Simulation summary

| compound | space group | functional | AFQMC correction to E_coh [eV per atom] |
|---|---|---|---|
| beta-MoSi2 | No. 180 | AFQMC on cohesion (against r2SCAN) | 0.50 |
| AlGeP | No. 156 | AFQMC on cohesion (against r2SCAN) | 0.13 |
| Li4N6Si2Sr3 | No. 12 | AFQMC on cohesion (against r2SCAN) | 0.02 |
| S4Sn3 | No. 12 | AFQMC on cohesion (against r2SCAN+rVV10) | -0.04 |
| beta-AlNaO2 | - | AFQMC on cohesion (against r2SCAN) | 0.01 |
| Nowotny–Juza LiPZn | - | AFQMC on cohesion (against r2SCAN) | 0.03 |
| BiO4Sc | No. 13 | AFQMC on cohesion (against r2SCAN) | -0.04 |
| P2Rb2S6 | No. 71 | AFQMC on cohesion (against r2SCAN+rVV10) | -0.05 |